- TaMo₃Ge₄Si₄ [Pm, No. 6], neutral vacant silicon site (Vac_Si) (next to 3 Ge, 3 Mo, 2 Si and 2 Ta), supercell of 24 atoms: DFT-PBEsol density of states within about 0.4 eV of the Fermi level 0.426 states/eV per atom
- Ca₆SeTe₄S [C2/m, No. 12]: DFT-HSE06 volume 30 Å³/atom
- Pt₅SnSb [P4/mmm, No. 123], silicon substituting for antimony (Si_Sb), site fraction 1/4: HISS density of states within about 0.4 eV of the Fermi level 0.248 states/eV per atom
- LaMn₂Al₂C [P4/mmm, No. 123], neutral vacant lanthanum site (Vac_La), supercell of 24 atoms: DFT (LDA) (remark: doubtful) net spin moment of the cell 8.262 μB
- HgTeCl [P-1]: mBEEF hole mass (harmonic mean over directions) 0.278 m_e
- Cd2Zn2Se3Te [R3m], (11-20) surface, 6.3 Å film: DFT-HSE06 ionization energy 6.0 eV
- MgZrNi₂ [Fm3̄m, No. 225], (110) face, 6.6 Å thick layer: DFT (LDA) density of states within about 0.2 eV of the Fermi level 0.707 states/eV per atom
- Sc3ZnGa3Ge2 [P-62m], (10-10) surface, 17.6 Å film: r²SCAN+D3(BJ) work function 3.4 eV
- ErAg₂In [Fm3̄m, No. 225], (110) face, 4.9 Å thick layer: DFT-r2SCAN density of states within about 0.2 eV of the Fermi level 1.048 states/eV per atom, spin polarisation near the Fermi level -62.78 %, largest spin moment on one atom 2.629 μB
- Nb₅Al₃ [I4/mcm, No. 140], (101) face, 9.1 Å thick layer: DFT-r2SCAN surface energy 2.3 J/m2
- La₂Pd₂SiAs [P6̄m2, No. 187], (112̄0) face, 8.6 Å thick layer: DFT-HSE06 work function 3.8 eV
- PbO2 [C2/m], (100) surface, 7.8 Å film: HISS ionization energy 9.0 eV
- Ti₂AgCu₃ [P3m1, No. 156], (112̄0) face, 4.0 Å thick layer: EAM (force field) surface energy 1.6 J/m2
- KYSiSe2S2 [P21]: evGW@r²SCAN calculated band gap 4.5 eV
- FeNi₄Zn₃ [P4/mmm, No. 123], silver substituting for nickel (Ag_Ni) (next to 4 Fe, 4 Ni and 4 Zn), x_Ag = 25%: DFT-HSE06 (remark: doubtful: it relaxed to a cell whose proportions differ from the given one's by over 8%) density of states within about 0.4 eV of the Fermi level 0.256 states/eV per atom, spin polarisation near the Fermi level -15.11 %, net spin moment of the cell 4.057 μB, largest spin moment on one atom 3.400 μB
- wurtzite-stannite Cu₂CdSiS₄, platinum substituting for silicon (Pt_Si), site fraction 1/4: DFT-r2SCAN substitution energy 2.9 eV